- Ti2Ta3Nb2 (C2/m): r2SCAN meta-GGA formation energy 0.04 eV atom⁻¹
- CeRu2B2 (Fddd): r2SCAN meta-GGA ρλ along the worst axis 32.9 ×10⁻¹⁶ Ω m²
- CsRb2InP2 (Ibam): r²SCAN+rVV10 energy above the ground-state hull 30 meV per atom, cohesive energy of the solid 2.53 eV atom⁻¹, mass density 3.77 g/cm^3
- Mo2Co3Ir3 (Pm): r2SCAN meta-GGA minimum Mo–Ir interatomic distance 2.57 angstrom, NN Co–Co separation 2.58 angstrom, minimum Co–Ir interatomic distance 2.58 angstrom